DFT (r2SCAN) gives an O atom (neighbours Zn at 2.08 Å (which has 4 O), Ga at 2.13 Å (4 O), In at 2.16 Å (6 O), In at 2.17 Å (5 O); 2.52 Å from the defect) at interstitial H (charge -1; as H on metal; nearest metals Ga at 1.6 Å, Zn at 1.8 Å, Zn at 2.5 Å, Ga at 2.6 Å and Zn at 2.7 Å) in amorphous InGaZnO4 generated with a cooling rate of 3 K/ps (remark: not checked against measurements; a learned potential made the glass; usually not the lowest form at this charge; without the cell's charged background, about 0.2 eV higher per unit of positive charge; with the core hole its sign may differ) an initial-state O 1s core-level shift (CLS) from the mean O binding energy in the defect-free film of -0.35 eV and a change in the atom's initial-state O 1s binding energy on introducing the defect of -0.42 eV.